Computed values

Compound; Symmetry; Case; Theory; Remark; Result
LiPd2Sn; Fm-3m; (331) surface; r2SCAN meta-GGA; -; work function 3.95 eV
LaY3Rh3PtSbTe3; Amm2; temperature: 600, bands: hse06, carriers: holes, doping: 19; strained cells' stresses (r2SCAN+rVV10); -; longitudinal modulus, as AMSET was given it 163 GPa
Sc3As2Se; Immm; -; phonons alone in r2SCAN, at 300 K; -; "mean free path of electrons at 300 K in r2SCAN, with any correction for spin-orbit coupling 11.6 nm; phonon-limited resistivity at 300 K 16.96 μΩ cm"
RbAu3S2; #164; -; r2SCAN meta-GGA; -; "density 7.27 g/cm³; energy above competing phases -11 meV/atom; cohesive energy 3.35 eV/atom"
Y6Bi5Te7; C222; (061) surface; r2SCAN+rVV10; -; work function 4.24 eV
Li3NiIr5Zn; Cm; -; DFT (PBEsol); -; formation energy -0.11 eV per atom
SbOCl; P4/nmm; -; Meep, on r2SCAN+rVV10 with the gap of HSE06; -; "wire-grid extinction ratio at 193 nm 30.2 dB; wire-grid transmittance at 193 nm 27 %"
(10-11) TiRuP surface; #189; -; r2SCAN+rVV10; -; surface energy 2.39 J/m²
Sr3Co(CN)3; #176; -; G0W0@r2SCAN (with r2SCAN's spin-orbit coupling added); -; "theoretical least direct gap by G0W0 with spin-orbit coupling 2.43 eV; theoretical excess of the least direct gap over the band gap by G0W0 with spin-orbit coupling 0.34 eV"
TlPbF3; #160; -; HSE06 with spin-orbit coupling where it matters, averaged at 300 K; -; mean hole mass in HSE06 1.86 mₑ
PrN; R3m; (02-21) surface; r2SCAN+rVV10; -; surface energy 1.57 J/m²
CuAu3Ga2Al2Te8; #81; -; phonons at Γ and the response to a field (r2SCAN); -; "static permittivity, as AMSET was given it 15.4; polar phonon's effective energy 13 meV"
AgAlSi2As4; I-4; (100) surface; r2SCAN meta-GGA; may be polar; surface energy 0.84 J/m²
(100) ScWC surface; #216; -; r2SCAN meta-GGA; -; surface energy 1.67 J/m²
CeReCo; #74; -; a learned potential, Reuss's bound at 300 K, on a structure that the potential relaxed and DFT didn't; -; Reuss bulk modulus at 300 K by a learned potential 134.6 GPa
Ti2O2N; #71; -; r2SCAN meta-GGA; -; bulk modulus 237 GPa
MgIn2P4; I-42d; -; HSE06 with spin-orbit coupling where it matters, averaged at 300 K, over all directions; -; mean hole mass in HSE06 1.12 mₑ
CaZn2Ti2Nb2O12; #148; -; HSE06 hybrid DFT; -; static dielectric constant 26.2
MgAs2Cl2; #166; -; HSE06 with spin-orbit coupling where it matters, over all directions; -; mean electron effective mass 0.34 electron masses
Ba3CdCo2O6; C2; temperature: 500, grain: 50; r2SCAN+U; -; "share of the heat-carrying phonons' scattering that is by four-phonon collisions at 500 K by the Boltzmann equation in r2SCAN+U 23.0 %; free path beyond which half of the heat is carried at 500 K by the Boltzmann equation in r2SCAN+U 10.2 nm"
NH4AlGeO4; Pna21; -; r2SCAN meta-GGA; -; "density 2.67 g/cm³; energy above competing phases 1 meV/atom; cohesive energy 4.52 eV/atom"
(021) Ta10Ga5GeC2 surface; #51; -; r2SCAN meta-GGA; -; surface energy 2.45 J/m²
(0001) ordered Ba0.5Ca0.5Ga2 surface; #191; -; r2SCAN meta-GGA; -; surface energy 0.94 J/m²
MgTi2Ta2N6; #12; -; r2SCAN meta-GGA; -; volume 10.6 Å³ per atom